Simulation summary

Sr12Nd4O15 [Im-3m]
functional: DFT-r2SCAN
remark: 4f moments left out
magnetic moment: 0.00 μB/atom

MgAs4 [P41212]
functional: r2SCAN+rVV10
magnetic moment: 0.00 μB/atom

Zn2InOF5 [Cmm2]
functional: r2SCAN+rVV10
magnetic moment: 0.00 μB/atom

PbBiCuTeSe2 [Pnma]
functional: DFT-HSE06
magnetic moment: 0.00 μB/atom

BaTe3 [P-421m]
functional: r2SCANh
magnetic moment: 0.00 μB/atom

AgBiS2 [Pnma]
functional: DFT-r2SCAN
magnetic moment: 0.00 μB/atom

NaAl4W3Re4O27 [P2_1]
functional: DFT-r2SCAN
magnetic moment: 0.00 μB/atom

Sb2Se [P-3m1]
functional: r2SCAN+D4
magnetic moment: 0.00 μB/atom